Computed values

LuVGe (space group No. 139), transition: Néel / PBE linear response, Monte Carlo / linear-response Néel temperature T$_{N}$ 324 K
Ba$_{6}$Mn$_{2}$PdTe$_{3}$O$_{18}$ (space group No. 164), transition: Néel / r2SCAN+U linear response, Monte Carlo / linear-response Néel temperature T$_{N}$ 70 K
V5O6 (space group P-1) / r2SCAN linear response, Monte Carlo / linear-response Néel temperature T$_{N}$ 469 K
LuMn$_{2}$Te$_{5}$ (space group No. 129), transition: Néel / PBE+U linear response, Monte Carlo / linear-response Néel temperature T$_{N}$ 257 K
Ni$_{3}$Se$_{2}$S (space group No. 63) / r2SCAN linear response, Monte Carlo / linear-response Néel temperature T$_{N}$ 622 K
Th$_{2}$MnAs$_{2}$O$_{2}$ (space group No. 115) / r2SCAN linear response, Monte Carlo / linear-response Néel temperature T$_{N}$ 175 K
PbO-type FeSe / r2SCAN linear response, Monte Carlo / linear-response Néel temperature T$_{N}$ 244 K
NaMnAlAs$_{2}$ (space group No. 115) / r2SCAN linear response, Monte Carlo / linear-response Néel temperature T$_{N}$ 387 K